interstitial hydrogen near the interface between GeO2 and Ge(110), amorphous GeO2 layer, 4.8 Å away from interface 2, bonded to 1 oxygen atom(s) when the charge is +1 and 1 when it is -1 by TASK (remark: one site in one model; shallow levels aren't counted; its depth differs with its charge) => stable charge across the gap of Ge 1 e